{"formula": "SiO2 on (001) silicon (model 3)", "case": "Si atom (bonded to 2 O at 1.64 to 1.92 Å and 2 Si at 2.35 to 2.38 Å; 4.1 Å from the defect's centre; 0.9 Å into the Si from the interface) at a Si vacancy (charge 0; 0.6 Å into the Si from the interface) in a stack", "xc": "r2SCAN ΔSCF on HSE06 geometries", "remark": "atoms' shifts narrowly missed their lab check; one small model of the interface; includes a wider rearrangement of the stack; atoms move off their sites; the frozen core made Si's shifts 12% too large in test molecules", "Si 2p core-level shift relative to the same atom in the defect-free structure [eV]": 0.21}